Calculations on WC-type vanadium nitride (P-6m2) (uniaxially strained by +3% along [1-100], zero transverse strain) with RPBE yield a density of states N(E) averaged over approximately E_F ± 0.2 eV of 0.164 states/eV per atom.

With r²SCAN, we obtain for AuSn8Sb (C222) (-2.4% biaxial strain in the (001) plane) (remark: doubtful: the k-mesh, or the interpolation on it, may be too coarse) a density of states N(E) averaged over approximately E_F ± 0.2 eV of 0.457 states/eV per atom.

With vdW-DF-cx, we obtain for NiAs-type molybdenum mononitride a density of states N(E) averaged over approximately E_F ± 0.2 eV of 0.470 states/eV per atom and a mean Fermi velocity ⟨v_F⟩ of 6.927 10⁵ m/s.

With PBE, we obtain for CuPtCo (P3m1) a density of states N(E) averaged over approximately E_F ± 0.2 eV of 0.902 states/eV per atom, a mean Fermi velocity ⟨v_F⟩ of 3.763 10⁵ m/s, an electron spin polarization in an energy window around E_F of -62.62 % and a max. atomic spin moment m_s of 1.837 μB.

Calculations on CsCl-type rhodium aluminide with PBEsol yield a density of states N(E) averaged over approximately E_F ± 0.2 eV of 0.277 states/eV per atom, a mean Fermi velocity ⟨v_F⟩ of 5.614 10⁵ m/s, an arithmetic mean of the Voigt and Reuss shear moduli of 100.1 GPa, an aggregate Young's modulus Y (VRH) of 259.6 GPa, a single-crystal elastic constant C11 of 314.5 GPa and a single-crystal elastic constant C12 of 162.4 GPa.

With PBE+D3(BJ), we obtain for V2S2SeTe (P3m1) (on the lattice of Sn2S2SeTe) a density of states N(E) averaged over approximately E_F ± 0.2 eV of 1.141 states/eV per atom, an electron spin polarization in an energy window around E_F of 82.25 % and a max. atomic spin moment m_s of 1.463 μB.

With PBE, we obtain for TaNbC2 (P-6m2) (-2.4% biaxial strain in the (11-20) plane) a density of states N(E) averaged over approximately E_F ± 0.2 eV of 0.800 states/eV per atom, a mean Fermi velocity ⟨v_F⟩ of 3.373 10⁵ m/s, an energy difference ΔE with respect to the unstrained lattice of 28.30 meV/atom and a mean in-plane stress (negative in compression) of -16.58 GPa.

Calculations on CoSnH3 (Cmcm) with r2SCAN+rVV10 yield a density of states N(E) averaged over approximately E_F ± 0.2 eV of 0.373 states/eV per atom.

With GFN1-xTB (tight binding), we obtain for a 2D sheet of niobium diselenide (NbSe2) (-1.2% in-plane biaxial strain) a density of states N(E) averaged over approximately E_F ± 0.2 eV of 1.632 states/eV per atom, an energy difference ΔE with respect to the unstrained lattice of 1.601 meV/atom and a mean normal membrane stress (tension positive) of -0.484 N/m.

Calculations on HfNbSi2 (Immm) with r²SCAN yield a density of states N(E) averaged over approximately E_F ± 0.2 eV of 0.378 states/eV per atom and a mean Fermi velocity ⟨v_F⟩ of 6.525 10⁵ m/s.

Calculations on PtWS4 (P2/m) with PBE+D3(BJ) yield a density of states N(E) averaged over approximately E_F ± 0.2 eV of 0.468 states/eV per atom.

With PW91, we obtain for MoTi2Hf2N5 (I4mm) a density of states N(E) averaged over approximately E_F ± 0.2 eV of 0.415 states/eV per atom.